Al2 Zr3 (space group No. 127) / r²SCAN / lightness in the CIE L*a*b* color space: 71 / redness (a*): 0.00 / CIE 1976 b* coordinate: -1 / metric chroma C*ab: 1
Sr2AuSi3 (space group Fmmm) / r²SCAN / shear modulus G: 52.7 GPa / modulus of elasticity in tension: 126 GPa / transverse contraction ratio: 0.20 / calculated density: 5.36 g cm⁻³ / bulk modulus: 67.0 GPa / universal anisotropy: 0.58